{"formula": "BaAg3Sn", "sg": "I4mm, tetragonal", "case": "(100) facet, 5.0 Å film", "xc": "r2SCAN+rVV10+SOC", "remark": "doubtful: it includes the strain energy of another functional's geometry", "specific surface energy [J/m^2]": 0.85}
{"formula": "Cd4Hg2Se3Te3", "sg": "P3m1, trigonal", "case": "neutral missing cadmium atom (v(Cd)) (site 3 of 4), 36-atom cell, from the pure elements", "xc": "DFT (PBEsol)", "remark": "doubtful", "E_f [eV]": 3.02}
{"formula": "Y8As4P3S", "sg": "R-3m, rhombohedral", "case": "substitutional selenium on the phosphorus site (Se(P)), 1 in 6", "xc": "r2SCAN meta-GGA", "cell parameter a [angstrom]": 8.122, "cell length c [angstrom]": 19.86, "mean distance between the dopant and its 6 nearest neighbours [angstrom]": 2.925, "volumetric strain based on volume per atom [%]": 0.271}
{"formula": "Cd3Hg2SeTe4", "sg": "R3m, rhombohedral", "case": "(11-20) facet, 6.8 Å film", "xc": "r2SCAN meta-GGA", "electron affinity (EA) [eV]": 3.91}
{"formula": "scheelite-type ZrSiO4", "case": "substitutional iridium on the silicon site (Ir(Si)), 25% Ir", "xc": "r2SCAN meta-GGA", "total spin moment per cell [μ_B]": 1, "maximum spin magnetic moment on a single atom [μ_B]": 0.657}
{"formula": "GaAl5As5Sb", "sg": "P3m1, trigonal", "case": "neutral antisite arsenic on the aluminum sublattice (As(Al)) (site 1 of 5), 48-atom cell", "xc": "DD-RSH-CAM", "calculated largest spacing between adjacent energy levels near the Fermi level [eV]": 0.541, "calculated energy gap between occupied and unoccupied states [eV]": 0.541, "total spin moment per cell [μ_B]": 0.000, "maximum spin magnetic moment on a single atom [μ_B]": 0.000}
{"formula": "ScAl2GaO6", "sg": "R3, rhombohedral", "case": "substitutional tin on the aluminum site (Sn(Al)) (site 2 of 2), 1 in 8", "xc": "revTPSS", "remark": "doubtful: it includes the strain energy of another functional's geometry", "energy of substitution [eV]": 5.45}
{"formula": "B2 VRu", "sg": "Pm-3m", "case": "(110) surface, 10.5 Å film", "xc": "rVV10", "work function Φ [eV]": 4.88}
{"formula": "CaCuO2", "sg": "Cmmm, orthorhombic", "xc": "SevenNet-0 (machine-learned potential)", "mean atomic volume [Å3/atom]": 12.0}
{"formula": "K3ZnF6", "sg": "P-1, triclinic", "xc": "HSE06 hybrid DFT", "electronic DOS in a window of about ±0.4 eV centered on the Fermi energy [states/eV per atom]": 0.374}
{"formula": "Hf2ZrRhAu2Al3", "sg": "Amm2", "case": "Sc substituting for Zr, 1 in 4", "xc": "HSE06 hybrid DFT", "electronic DOS in a window of about ±0.4 eV centered on the Fermi energy [states/eV per atom]": 0.406}
{"formula": "ScZr2Rh4Zn", "sg": "R-3m, rhombohedral", "case": "(11-20) facet, 4.5 Å film", "xc": "r2SCAN meta-GGA", "electronic DOS in a window of about ±0.2 eV centered on the Fermi energy [states/eV per atom]": 0.456}